According to hybrid DFT (HSE06), Zn5HgSe3Te3 (P3m1) has a theoretical energy band gap of 1.28 eV.
According to DFT (r2SCAN), Mg4ZnS5 (R3m) (+0.75% uniaxial strain along [11-20]) has a theoretical energy band gap of 3.27 eV.
At the DD-r2SCANH level, SrPbZn2O2S2 (P3m1) ([11-20] axis strained by +2.4%, remaining dimensions unchanged) shows a theoretical energy band gap of 3.70 eV.
According to r2SCAN0, CsRbPtH4 (I-4m2) (under uniaxial strain of +2% in the [100] direction) has a theoretical energy band gap of 4.43 eV.